Formula	Symmetry	System	Theory	Remark	E_form [eV]
Hf2TiS6	-	neutral Hf-on-Ti antisite in a sheet, 36-atom cell, from the pure elements	PET-OMat-S (machine-learned potential)	-	-0.94
ReMoW2S8	-	neutral W vacancy in a sheet, 36-atom cell, from the pure elements	PBEsol	-	3.84
Zn2SrSb2	P-3m1, No. 164	neutral Sr vacancy, 30-atom supercell, referenced to the pure elements	PBEsol	-	3.34
Al3P2As	P3m1, No. 156	neutral Cu interstitial, 24-atom supercell, referenced to the pure elements	r²SCAN	doubtful: it includes the strain energy of another functional's geometry	2.02
W2C	Pbcn	neutral C vacancy, 24-atom cell, W-rich	PBEsol	-	0.36
NbTiHf2N4	Pmmm, No. 47	neutral antisite Ti on the Nb sublattice, 32-atom supercell, referenced to the pure elements	SevenNet-l3i5 (machine-learned potential)	-	-1.43
Si2CGe	Cm, No. 8	neutral antisite Si on the C sublattice (site 3 of 3), 36-atom supercell, referenced to the pure elements	SevenNet-l3i5 (machine-learned potential)	doubtful: it relaxed to a cell whose proportions differ from the given one's by over 8%	0.47
TiBrCl	P4/nmm	neutral Ti-on-Br antisite, 24-atom cell, from the pure elements	PBEsol	doubtful: it includes the strain energy of another functional's geometry	4.46
FeAsS	P21/c	neutral As vacancy, 36-atom cell, from the pure elements	MACE-MPA-0 (machine-learned potential)	-	2.15
MgInAlO4	R3m	neutral Mg-on-Al antisite, 28-atom cell, from the pure elements	PBEsol	-	3.07
CsCl-type TiFe	-	neutral Fe vacancy, 32-atom cell, Ti-rich growth conditions	PBEsol	-	0.92
Al4P3Sb	Amm2, No. 38	neutral P vacancy (site 1 of 2), 32-atom supercell, referenced to the pure elements	PET-OMat-S+D3(BJ) (machine-learned potential)	-	3.09
MoW3S4Te4	Pm, No. 6	neutral H interstitial, 24-atom supercell, referenced to the pure elements	r²SCAN+D3(BJ)	-	0.90
Co3Ti3Ge2Si	P3, No. 143	neutral antisite Co on the Ti sublattice, 27-atom supercell, referenced to the pure elements	MACE-MPA-0 (machine-learned potential)	-	1.64
WTaS4	P-6m2, No. 187	neutral Ta vacancy, 24-atom supercell, referenced to the pure elements	PET-OMat-S (machine-learned potential)	doubtful: it includes the strain energy of another functional's geometry	5.50
Al3PAsSb	P3m1	neutral Al vacancy (next to 3 As and 1 Sb), 24-atom cell, from the pure elements	PBE	doubtful: it includes the strain energy of another functional's geometry	2.78
NbS2Cl2	C2/m	neutral S-on-Cl antisite, 30-atom cell, from the pure elements	vdW-DF-cx	doubtful: it includes the strain energy of another functional's geometry	1.70
Al4P3As	R3m, No. 160	neutral native Al interstitial, 48-atom supercell, referenced to the pure elements	PET-OMat-S (machine-learned potential)	-	3.19
rock-salt cerium arsenide	-	neutral O interstitial, 32-atom cell, As-rich growth conditions	MACE-MPA-0 (machine-learned potential)	-	-3.75
Li3FeF6	P-31m	neutral F vacancy, 30-atom cell, from the pure elements	vdW-DF-C09	-	3.84
GaAl3In4Se12	R3, No. 146	neutral In vacancy (site 1 of 4), 40-atom supercell, referenced to the pure elements	LDA	doubtful: it includes the strain energy of another functional's geometry	4.21
TiSnS3Se	P3m1	neutral S-on-Sn antisite, 24-atom cell, from the pure elements	r²SCAN	doubtful: it includes the strain energy of another functional's geometry	2.46
delta-titanium dihydride	Fm-3m, No. 225	neutral Ti vacancy, 48-atom cell, H-rich growth conditions	r²SCAN	doubtful: it includes the strain energy of another functional's geometry	0.53
copper indium diselenide	P3m1, No. 156	neutral antisite Cu on the In sublattice, 36-atom supercell, referenced to the pure elements	PBE	-	0.23
NbWMo	P3m1	neutral Mo vacancy, 27-atom cell, from the pure elements	r²SCAN	doubtful	4.27
strontium digermanide	P-3m1, No. 164	neutral N interstitial, 27-atom cell, Sr-rich growth conditions	PBE+D3(BJ)	doubtful: it includes the strain energy of another functional's geometry	0.26
hafnium silicon telluride	P4/nmm, No. 129	neutral Te vacancy, 24-atom supercell, referenced to the pure elements	r²SCAN+D3(BJ)	-	3.44
SnSi3Ge4	P-43m, No. 215	neutral Ge vacancy, 32-atom supercell, referenced to the pure elements	PBEsol	doubtful: it includes the strain energy of another functional's geometry	1.68
rutile molybdenum dioxide	-	neutral H interstitial, 24-atom cell, O-rich growth conditions	PBE	doubtful	2.18
magnesium phosphide	P-3m1, No. 164	neutral Mg vacancy (6-fold site), 30-atom cell, Mg-rich growth conditions	PBEsol	doubtful	3.37
AlInAs2	R3m, No. 160	neutral As vacancy (next to 1 Al and 3 In), 32-atom supercell, referenced to the pure elements	PBE	doubtful: it includes the strain energy of another functional's geometry	2.05
CaBe2Ge2-type Ir2CeSi2	-	neutral Si vacancy (4-fold site), 30-atom supercell, referenced to the pure elements	optB88-vdW	doubtful: it includes the strain energy of another functional's geometry	1.30